DFT results

PBE0-D3(BJ)/SMD//B3LYP-D4 gives hydrolysis of the Sn–O bond in the SnO2 cluster model Sn(OH)3-OSn(OH)3 by H2O in aqueous solution (+3 explicit H2O, pure H2O, hydrolysis) (remark: this method missed its lab check; the change with temperature is unreliable; the metal has fewer neighbors than in many solids, so may react far more easily than its film; the metal may hold too few waters; ωB97M-V's barriers on metals are below measured ones; forms with a further bridge, which can be much lower, were left out) a log10 of the Eyring rate per bond in s⁻¹ (80 °C, in pure water) of 6.7 and a log10 of the Eyring rate per bond in s⁻¹ (160 °C, in pure water) of 7.7.
LC-ωPBE-D3(BJ)/SMD//B3LYP-D4 gives Si-Si scission by OH⁻(aq) (Si model cluster: SiH2(OH)-SiH2F) (3 additional explicit water molecules, 1 M etchant, associative mechanism) (remark: this method missed its lab check; the change with temperature is unreliable) a log10 of the Eyring rate per bond in s⁻¹ (80 °C, 1 mol/L of etchant) of 5.7.
PBE0-D3(BJ)/SMD//B3LYP-D4 gives the aqueous cleavage of the Si-Ge bond of Si(GeH3)(OH)2-GeH3 (a cluster model of SiGe) by H2F3⁻ (3 further explicit waters, etchant at 1 mol/L, associative path) (remark: this method missed its lab check; the change with temperature is unreliable; ωB97M-V's barriers for Ge and SiGe are far above those from measured etch rates) a log10 of the Eyring rate per bond in s⁻¹ (80 °C, 1 mol/L of etchant) of 3.6.
PBE0-D3(BJ)/SMD//B3LYP-D4 predicts that the aqueous cleavage of the Si-N bond of Si(NH2)(OH)2-N(SiH3)2 (a cluster model of silicon nitride) by H3PO4 (3 further explicit waters, etchant at 1 mol/L, associative path) (remark: this method missed its lab check; the change with temperature is unreliable; probably overstates the barrier, as another protonated group would leave first; ωB97M-V's Si-N barriers are far below those from measured etch rates) has a log10 of the Eyring rate per bond in s⁻¹ (80 °C, 1 mol/L of etchant) of 6.9 and a log10 of the Eyring rate per bond in s⁻¹ (160 °C, 1 mol/L of etchant) of 7.0.
LC-ωPBE-D3(BJ)/SMD//B3LYP-D4 predicts that the aqueous cleavage of the Si-O bond of Si(OH)-O at a corner of the cage Si4O6, whose other corners bear H (a cluster model of SiO2) by HF (3 additional explicit water molecules, 1 M etchant, associative mechanism) (remark: this method missed its lab check; the change with temperature is unreliable) has a log10 of the Eyring rate per bond in s⁻¹ (80 °C, 1 mol/L of etchant) of 4.6.
r2SCAN-D4/SMD//B3LYP-D4 predicts that the aqueous reaction Sn(OH)3-OSi(OH)3 + HF (Sn–O cleavage, Sn silicate cluster model) (3 additional explicit waters, etchant concentration 1 mol/L, via initial coordination of the entering group to the metal) (remark: this method missed its lab check; the change with temperature is unreliable; the metal has fewer neighbors than in many solids, so may react far more easily than its film; the metal may hold too few waters; ωB97M-V's barriers on metals are below measured ones; forms with a further bridge, which can be much lower, were left out) has a log10 of the Eyring rate per bond in s⁻¹ (80 °C, 1 mol/L of etchant) of 5.5.
ωB97M-V/C-PCM//B3LYP-D4 gives the hydrolysis of the Ge–H bond in the germanium cluster model Ge(GeH3)2(OH)–H in aqueous solution (microsolvated by 3 additional waters, in pure water, direct adduct-free channel) (remark: this method missed its lab check; the change with temperature is unreliable; ωB97M-V's barriers for Ge and SiGe are far above those from measured etch rates) a log10 of the Eyring rate per bond in s⁻¹ (80 °C, in pure water) of -14.5 and a log10 of the Eyring rate per bond in s⁻¹ (160 °C, in pure water) of -11.0.
LC-ωPBE-D3(BJ)/SMD//B3LYP-D4 predicts that Si-O bond breaking by H2O, with assistance from NH3, in the water-solvated Si(OSiH3)(OH)2-OSiH3 cluster model of SiO2 (3 additional explicit water molecules, 1 M etchant, associative mechanism) (remark: this method missed its lab check; the change with temperature is unreliable) has a log10 of the Eyring rate per bond in s⁻¹ (80 °C, 1 mol/L of etchant) of 0.7.
ωB97M-V/C-PCM//B3LYP-D4 predicts that the aqueous cleavage of the Si-O bond of Si(OSiH3)3-OH (a cluster model of SiO2) by OH⁻ (3 further explicit waters, etchant at 1 mol/L, associative path) (remark: this method missed its lab check; the change with temperature is unreliable) has a log10 of the Eyring rate per bond in s⁻¹ (80 °C, 1 mol/L of etchant) of 3.2.
r2SCAN-D4/SMD//B3LYP-D4 predicts that the cleavage of the Ge–Sn bond by HF in water for the Ge(OH)3-SnH3 cluster model of GeSn (3 additional explicit water molecules, 1 M etchant, associative mechanism) (remark: this method missed its lab check; the change with temperature is unreliable) has a log10 of the Eyring rate per bond in s⁻¹ (80 °C, 1 mol/L of etchant) of -6.1.
LC-ωPBE-D3(BJ)/SMD//B3LYP-D4 gives the aqueous-phase reaction of HF with SiH2(OH)-Si(OH)3 (Si cluster model) that breaks the Si-Si bond (3 additional explicit water molecules, 1 M etchant, associative mechanism) (remark: this method missed its lab check; the change with temperature is unreliable) a log10 of the Eyring rate per bond in s⁻¹ (80 °C, 1 mol/L of etchant) of -4.6.
r2SCAN-D4/SMD//B3LYP-D4 gives the aqueous cleavage of the Si-O bond of Si(OH)-O at a corner of the prism Si6O9, on the edge between its two triangles, whose other corners bear H (a cluster model of SiO2) by HF with H3O⁺ (associative route in 1 M pre-associated etchant with 3 extra explicit solvent waters) (remark: this method missed its lab check; the change with temperature is unreliable) a log10 of the Eyring rate per bond in s⁻¹ (80 °C, 1 mol/L of preassociated etchant) of 1.3.
ωB97M-V/C-PCM//B3LYP-D4 predicts that the aqueous cleavage of the Sn-O bond of Sn(OH)3-OIn(OH)2(H2O) (a cluster model of an oxide of In, Ga, Zn or Sn, such as IGZO or ITO) by HF2⁻ (3 additional explicit waters, etchant concentration 1 mol/L, via initial coordination of the entering group to the metal) (remark: this method missed its lab check; the change with temperature is unreliable; the metal has fewer neighbors than in many solids, so may react far more easily than its film; the metal may hold too few waters; ωB97M-V's barriers on metals are below measured ones; forms with a further bridge, which can be much lower, were left out) has a log10 of the Eyring rate per bond in s⁻¹ (80 °C, 1 mol/L of etchant) of 5.3.
PBE0-D3(BJ)/SMD//B3LYP-D4 predicts that the aqueous cleavage of the Si-Si bond of Si(OH)-Si under the dimer of a nine-atom cage cut from Si(100) and capped with H (a cluster model of silicon) by HF2⁻ (3 further explicit waters, etchant at 1 mol/L, associative path) (remark: this method missed its lab check; the change with temperature is unreliable) has a log10 of the Eyring rate per bond in s⁻¹ (80 °C, 1 mol/L of etchant) of 2.0.
ωB97M-V/C-PCM//B3LYP-D4 predicts that Si–O bond scission by the F⁻ ion in water for the SiH2(OH)–OSiH3 cluster model of hydrogen silsesquioxane (HSQ) (3 additional explicit water molecules, 1 M etchant, associative mechanism) (remark: this method missed its lab check; the change with temperature is unreliable; rough, as its top isn't a saddle) has a log10 of the Eyring rate per bond in s⁻¹ (80 °C, 1 mol/L of etchant) of 2.8.
LC-ωPBE-D3(BJ)/SMD//B3LYP-D4 gives the aqueous cleavage of the Si-O bond of Si(OH)F2-OSiH3 (a cluster model of SiO2) by HF with acetic acid (3 further explicit waters, etchant at 1 mol/L, its parts already together, associative path) (remark: this method missed its lab check; the change with temperature is unreliable) a log10 of the Eyring rate per bond in s⁻¹ (80 °C, 1 mol/L of preassociated etchant) of 5.5.
r2SCAN-D4/SMD//B3LYP-D4 predicts that the aqueous cleavage of the Ga-N bond of Ga(OH)2(H2O)-NH2 (a cluster model of GaN) by H3PO4 (3 further explicit waters, etchant at 1 mol/L, a path on which the metal first binds the new group) (remark: this method missed its lab check; the change with temperature is unreliable; the metal has fewer neighbors than in many solids, so may react far more easily than its film; the metal may hold too few waters; ωB97M-V's barriers on metals are below measured ones) has a log10 of the Eyring rate per bond in s⁻¹ (80 °C, 1 mol/L of etchant) of 5.2 and a log10 of the Eyring rate per bond in s⁻¹ (160 °C, 1 mol/L of etchant) of 6.7.
DLPNO-CCSD(T)/CBS//B3LYP-D4 plus ωB97M-V/SMD solvation predicts that the aqueous cleavage of the Si-H bond of Si(BH3⁻)(SiH3)(OH)-H (a cluster model of silicon with boron) by F⁻ (3 further explicit waters, etchant at 1 mol/L, associative path) (remark: this method missed its lab check; the change with temperature is unreliable; continuum solvation is poor at so high a charge) has a log10 of the Eyring rate per bond in s⁻¹ (80 °C, 1 mol/L of etchant) of -6.1.
ωB97M-V/C-PCM//B3LYP-D4 predicts that H3O⁺-assisted hydrolysis of Si(NH2)3–CH2SiH3 (a cluster mimicking SiCN) at the Si–C bond in water (3 additional explicit water molecules, 1 M etchant, associative mechanism) (remark: this method missed its lab check; the change with temperature is unreliable; probably overstates the barrier, as another protonated group would leave first) has a log10 of the Eyring rate per bond in s⁻¹ (80 °C, 1 mol/L of etchant) of -9.3 and a log10 of the Eyring rate per bond in s⁻¹ (160 °C, 1 mol/L of etchant) of -5.2.
r2SCAN-D4/SMD//B3LYP-D4 gives F⁻-mediated splitting of Ge(SiH3)(OH)2-SiH3 (SiGe model cluster) at its Ge–Si bond under aqueous conditions (4 additional explicit water molecules, 1 M etchant, associative mechanism) (remark: this method missed its lab check; the change with temperature is unreliable; ωB97M-V's barriers for Ge and SiGe are far above those from measured etch rates) a log10 of the Eyring rate per bond in s⁻¹ (80 °C, 1 mol/L of etchant) of -5.9.
PBE0-D3(BJ)/SMD//B3LYP-D4 predicts that the cleavage of the Y–O bond by HF in water for the Y(OH)F(H2O)-OY(OH)2(H2O) cluster model of Y2O3 (3 additional explicit waters, etchant concentration 1 mol/L, via initial coordination of the entering group to the metal) (remark: this method missed its lab check; the change with temperature is unreliable; another path, with a much lower barrier, may be taken instead; the metal has fewer neighbors than in many solids, so may react far more easily than its film; the metal may hold too few waters; ωB97M-V's barriers on metals are below measured ones; forms with a further bridge, which can be much lower, were left out) has a log10 of the Eyring rate per bond in s⁻¹ (80 °C, 1 mol/L of etchant) of 7.3.
DLPNO-CCSD(T)/CBS//B3LYP-D4 plus ωB97M-V/SMD solvation predicts that F⁻-mediated splitting of SiH3-SnH3 (SiGeSn model cluster) at its Si–Sn bond under aqueous conditions (3 additional explicit water molecules, 1 M etchant, associative mechanism) (remark: this method missed its lab check; the change with temperature is unreliable) has a log10 of the Eyring rate per bond in s⁻¹ (80 °C, 1 mol/L of etchant) of 1.3.
DLPNO-CCSD(T)/CBS//B3LYP-D4 plus ωB97M-V/SMD solvation predicts that the cleavage of the Ga–P bond by HBr in water for the Ga(OH)2(H2O)-PH2 cluster model of GaP (pathway with the new ligand coordinating to the metal first, 3 additional explicit waters, preformed etchant complex at 1 mol/L) (remark: this method missed its lab check; the change with temperature is unreliable; the metal has fewer neighbors than in many solids, so may react far more easily than its film; the metal may hold too few waters; ωB97M-V's barriers on metals are below measured ones) has a log10 of the Eyring rate per bond in s⁻¹ (80 °C, 1 mol/L of preassociated etchant) of 1.7.
r2SCAN-D4/SMD//B3LYP-D4 predicts that the aqueous cleavage of the Si-O bond of Si(OH)2-O in the ring Si(OH)2O(Si(OH)2O)2 (a cluster model of strained SiO2) by F⁻ (3 additional explicit water molecules, 1 M etchant, associative mechanism) (remark: this method missed its lab check; the change with temperature is unreliable) has a log10 of the Eyring rate per bond in s⁻¹ (80 °C, 1 mol/L of etchant) of 4.9.